First-principles data

crystal; symmetry; case; functional; remark; result
AgCu₅Sn₂; #25; +0.8% biaxial strain parallel to (001); PBEsol; doubtful: the k-mesh, or the interpolation on it, may be too coarse; E_strain 0.833 meV atom⁻¹
ordered Sn₁.₅Ge₀.₅C; #156; -3.6% biaxial strain parallel to (0001); PET-MAD-S 1.6 (machine-learned potential); -; "E_strain 28.45 meV atom⁻¹; mean in-plane normal stress in the tension-positive convention -6.391 GPa"
K3NbO8; I-42m; -2% biaxial strain in the (110) plane; PBEsol; -; "E_strain 2.644 meV atom⁻¹; mean in-plane normal stress in the tension-positive convention -1.223 GPa"
ZnSiO₃; #12; uniaxial [010] strain of +1%; PET-MAD-S 1.6+D3(BJ) (machine-learned potential); -; "E_strain 0.892 meV atom⁻¹; uniaxial tensile stress (negative in compression) 3.048 GPa"
TiW; #65; -2% biaxial strain parallel to (001); PET-OMat-S (machine-learned potential); -; "E_strain 9.690 meV atom⁻¹; mean in-plane normal stress in the tension-positive convention -5.102 GPa"
C15 TaV2; Fd-3m; +2% uniaxial strain along [001], other dimensions held; MACE-MPA-0 (machine-learned potential); -; "E_strain 6.558 meV atom⁻¹; uniaxial tensile stress (negative in compression) 6.749 GPa"
TlAl₂CAs; #99; +3% (001) biaxial strain, out-of-plane dimension fixed; PET-OMat-S (machine-learned potential); -; "E_strain 16.84 meV atom⁻¹; mean in-plane normal stress in the tension-positive convention 4.019 GPa"
ordered Sn₀.₂Si₀.₃Ge₀.₅; #160; +2.25% shear, axes [010] and [001]; SevenNet-l3i5 (machine-learned potential); -; "E_strain 1.019 meV atom⁻¹; tangential stress 0.588 GPa"
GeSb₂S₄; #160; +1.5% biaxial strain parallel to (0001); rev-vdW-DF2; -; "E_strain 2.904 meV atom⁻¹; mean in-plane normal stress in the tension-positive convention 1.401 GPa"
Cr₂Te₃; #148; -1% biaxial strain parallel to (112̄0); MACE-MPA-0 (machine-learned potential); -; "E_strain 1.244 meV atom⁻¹; mean in-plane normal stress in the tension-positive convention -0.781 GPa"
ZrPCl; #156; +1.2% biaxial strain parallel to (0001); PET-OMAD-S+D3(BJ) (machine-learned potential); -; "E_strain 2.427 meV atom⁻¹; mean in-plane normal stress in the tension-positive convention 1.473 GPa"
VReS₄; -; two-dimensional crystal, biaxial in-plane strain ε = +1%; MACE-MPA-0 (machine-learned potential); -; "E_strain 15.10 meV atom⁻¹; avg. in-plane σ2D (tension > 0) 0.636 N/m"
CaCdMo2O8; I-4; +1% biaxial strain in the (100) plane; PBEsol; -; "E_strain 0.889 meV atom⁻¹; mean in-plane normal stress in the tension-positive convention 1.319 GPa"
Ga₄Al₂P₃As₃; #8; uniaxial [010] strain of +1%; GFN1-xTB (tight binding); -; "E_strain 0.632 meV atom⁻¹; uniaxial tensile stress (negative in compression) 0.904 GPa"
ilmenite NaBiO3; R-3; +1.8% shear strain between [11-20] and [1-100]; PBE+D3; -; "E_strain 0.497 meV atom⁻¹; tangential stress 0.648 GPa"
CdSbSnBr; #59; [010] axis strained by +1.5%, remaining dimensions unchanged; SevenNet-l3i5 (machine-learned potential); -; "E_strain 1.013 meV atom⁻¹; uniaxial tensile stress (negative in compression) 0.710 GPa"
ordered Ba₀.₅Sr₀.₅ZrO₃; #38; +3% biaxial strain parallel to (100); rigid-ion Morse (force field); doubtful; "E_strain 31.41 meV atom⁻¹; mean in-plane normal stress in the tension-positive convention 10.62 GPa"
In2SbBi; P4mm; +2.25% biaxial strain in the (001) plane; PBE+D3(BJ); -; "E_strain 5.792 meV atom⁻¹; mean in-plane normal stress in the tension-positive convention 1.477 GPa"
Ba2PCl; R-3m; +3% biaxial strain in the (10-10) plane, other dimensions held; PBEsol; -; "E_strain 11.71 meV atom⁻¹; mean in-plane normal stress in the tension-positive convention 1.795 GPa"
SbVN₂Cl₂; -; two-dimensional crystal, biaxial in-plane strain ε = +1.6%; CHGNet 0.3.0 (machine-learned potential); -; "E_strain 3.012 meV atom⁻¹; avg. in-plane σ2D (tension > 0) 1.631 N/m"
KBBF (KBe₂BO₃F₂); -; -0.75% biaxial strain parallel to (0001); PET-MAD-S 1.6 (machine-learned potential); -; "E_strain 1.162 meV atom⁻¹; mean in-plane normal stress in the tension-positive convention -2.109 GPa"
Ir2RhNiAl4; P4mm; +2.25% biaxial strain in the (001) plane; SevenNet-0 (machine-learned potential); -; "E_strain 8.107 meV atom⁻¹; mean in-plane normal stress in the tension-positive convention 4.605 GPa"
HfZrO4; P-4m2; +2% uniaxial strain along [100]; PBE; -; "E_strain 2.851 meV atom⁻¹; uniaxial tensile stress (negative in compression) 4.061 GPa"
MnFe₂Co; #12; uniaxial [100] strain of -3.6%; PBE; doubtful; E_strain 12.81 meV atom⁻¹